crystal  symmetry  theory  theoretical bandgap [eV]
MoRu₃Ba₁₂O₂₈  P1  DFT (r2SCAN)  0.00
Pb₃₁GeSe₃₂  R3m  hybrid DFT (HSE06)  0.74
BiTh3Te2  P4/mmm  r2SCAN+rVV10  0.00
ordered Ga₀.₅Al₀.₅Sb  R3m  DD-RSH-CAM with spin-orbit coupling  0.88
Sr7Mg16CrP16  C2/m  r2SCANh  1.18
TlSbTe2  R-3m  hybrid DFT (HSE06)  0.42
CaAg8Al7Te16  I-4  HSEsol  0.00
Fe₂AgCl₆  C2  r2SCAN+U+rVV10  1.02
Ca16Al24Cr3WO64  I-4  hybrid DFT (HSE06)  4.10
Ga₂YGdO₆  Pmc2₁  hybrid DFT (HSE06)  5.76
Pb₂CsI₅  I4/mcm  hybrid DFT (HSE06)  2.69
InMg₂AsN₄  Pmn2₁  G0W0 with spin-orbit coupling  3.29
W₅Li₇O₁₆  P1̄  r2SCAN+U  1.71
PdCuBiS₃  P2₁2₁2₁  hybrid DFT (HSE06)  1.30
SnPb₃Te₄  P4/mmm  HSE06+D3  0.51
Ca3PbSe4  R-3m  r2SCAN+rVV10  2.28